Computed values

When V_O + F near the interface of a-HfO2 on a-In2O3 (2.4 Å into the amorphous In2O3 from interface 1) is calculated with DFT-r2SCAN (remark: one site in one model; shallow levels aren't counted), the thermodynamically stable charge state for all Fermi levels in the gap of amorphous In2O3 is 1 e.